First-principles data

Calculations on GaZnCu6 in #187 with SCAN (remark: doubtful: it includes the strain energy of another functional's geometry) yield a heat of formation of -0.10 eV per atom. With HSE, we obtain for SnSrBaS4 in #107 a heat of formation of -1.39 eV per atom. With r²SCAN, we obtain for InRu4Nb3 in #166 a heat of formation of -0.30 eV per atom. With GGA-PBEsol, we obtain for ReKCsBr6 in #216 (remark: not the ground state) a heat of formation of -1.14 eV per atom. With rVV10, we obtain for C6Al2Cl10N2Se4 in #2 a heat of formation of -0.58 eV per atom. Calculations on WCs2OBr5 in #107 with r²SCAN (remark: doubtful: a missing or small moment may come from starting with too little spin, or none) yield a heat of formation of -1.62 eV per atom. Calculations on Al5CoRh2W2 in #2 (P-1 order) with r2SCAN+rVV10 (remark: doubtful: it includes the strain energy of another functional's geometry) yield a heat of formation of -0.46 eV per atom. Calculations on carbon monoxide in #225 with HSE (remark: doubtful: it includes the strain energy of another functional's geometry) yield a heat of formation of 2.79 eV per atom. With GGA-PBEsol, we obtain for InPt6 in #148 a heat of formation of -0.04 eV per atom. With PET-OMAD-S+D3(BJ) (machine-learned potential), we obtain for MgHgBeS3 in P3m1 a heat of formation of -0.86 eV per atom. With GGA-PBEsol, we obtain for VNiO4 in #12 (remark: doubtful) a heat of formation of -1.68 eV per atom. With MACE-MPA-0 (machine-learned potential), we obtain for GeTe in Pmma (remark: doubtful: it includes the strain energy of another functional's geometry) a heat of formation of -0.06 eV per atom. When GeTe (R3m) is measured, the formation enthalpy is -0.169 eV/atom (298 K).